First-principles data

Si0.5Ge0.5(100)-(2×1) surface with one H on each dimer atom, after Br has replaced 1.6 H per nm², removal of one surface atom as SiBr(g), 1.23 nm² surface cell; HSE06//r2SCAN+rVV10 (remark: not checked against measurements; an upper bound; one random arrangement of the alloy); energy required for removal at the least strongly held site found, any ligands being taken from the surface 5.92 eV
CH3C(CH3)N on Ni(111); rev-vdW-DF2 (remark: this method missed its lab check); formation energy taking CH4(g), NH3(g) and H2(g) as reference states 1.75 eV